First-principles data

1. hydroxylated w-ZnO(0001) with a bridging OH coverage of 5.6 nm⁻², surface Zn atom (bonded to 3 O, and to I of the adsorbate; 1.2 Å below the adsorbate-free surface's top heavy atom; one of 2 alike) beside reacted SiH2I2 (split into SiH2 (on O) and 2 × I (on Zn)), coverage 0.92 per nm²: PBEsol ΔSCF on r2SCAN+rVV10 geometries (remark: its lab check passed, but had no case like this; the slab has an unscreened polarization field; the slab's own field lowers the top's lines by roughly 0.2 eV against the substrate's; its calibration, in a metal, may not carry over; other products may be lower) BE(Zn 2p3/2) relative to E_vac of the surface prior to adsorption (single-line experimental calibration) 1024.40 eV
2. uncovered (111) face of silver, Zn atom (in C2H5Zn; bonded to C, and to 3 Ag of the surface) of the adsorbed product of the step ZnEt2 → ZnEt* + Et*, coverage 0.87 per nm²: PBEsol ΔSCF on r2SCAN+rVV10 geometries (remark: its lab check passed, but had no case like this; its calibration, in a metal, may not carry over; the product may have lower forms) Zn 2p3/2 core-level binding energy (CLBE, Fermi-level reference, aligned to one measured peak) 1021.42 eV
3. dimer-reconstructed Si0.5Ge0.5(100) bearing OH on Si and H on Ge in all dimers, in an alternating left-right pattern along the row, Zn atom (in C2H5Zn; bonded to C, and to O and Ge of the surface) of reacted ZnEt2 (split into C2H5Zn (on Ge and O) and C2H5 (on Si)), coverage 0.82 per nm²: r2SCAN ΔSCF on r2SCAN+rVV10 geometries (remark: its lab check passed, but had no case like this; one random arrangement of the alloy; its calibration, in a metal, may not carry over; other products may be lower) BE(Zn 2p3/2) relative to E_vac of the surface prior to adsorption (single-line experimental calibration) 1026.44 eV
4. amorphous HfO2 with 6.7 F per nm², Zn atom (bonded to 2 C, and to Hf of the surface) of intact adsorbed ZnEt2, coverage 0.84 per nm²: HSE06 ΔSCF on r2SCAN+rVV10 geometries (remark: its lab check passed, but had no case like this; one small patch, and a learned potential made the glass; the surface is metastable, as it has a lower form; its calibration, in a metal, may not carry over; a bond of the surface opens) BE(Zn 2p3/2) relative to E_vac of the surface prior to adsorption (single-line experimental calibration) 1027.72 eV